Within LAK on r²SCAN geometries, an O atom (bonded to 3 In; 2.39 Å from the defect) at interstitial H (charge -1; as H on metal; nearest metals Zn at 1.9 Å, In at 1.9 Å, In at 2.1 Å, In at 3.1 Å and In at 3.2 Å) in amorphous phase of In-Ga-Zn-O with 3:1:1 cation stoichiometry (remark: such values missed their lab check; a learned potential made the glass; usually not the lowest form at this charge; includes a lasting rearrangement of the glass) is found to have a quadrupole coupling C_Q of ¹⁷O of 5.59 MHz.
A hafnium–magnesium defect pair (HfAl–MgAl) in α-Al<sub>2</sub>O<sub>3</sub> (R-3c, No. 167) (charge -1, spin 1/2, about C3 symmetry, nucleus: Al with 6 O at 1.82 to 2.00 Å, 2.9 Å from the atom with the most spin, mean of 3 alike) was studied in PBEsol on HSE06 geometries (remark: the isotropic part lacks core polarization), where its isotropic ²⁷Al hyperfine coupling a equals 30.6 MHz and its axial ²⁷Al hyperfine coupling b (A∥ = a + 2b) equals 0.39 MHz.
Within PBEsol on r²SCAN geometries, an interstitial rhenium atom (Re<sub>i</sub>) in Ta<sub>2</sub>AlC (P6<sub>3</sub>/mmc, No. 194) (remark: not checked against measurements) is found to have a solution energy (against bulk Re) of 2.36 eV.
The Al-Cl pair (Al on Ru's site and Cl off-centre on a vacant Ru site) in Ru (P6<sub>3</sub>/mmc, No. 194) (96-site supercell, 3.57 Å apart, on lattice sites 3.79 Å apart, sharing 2 host neighbours, Cl beside 3 Ru) was studied in r²SCAN, where its shortest Cl-Ru distance equals 2.28 Å and its displacement of Cl off the lattice site equals 0.55 Å.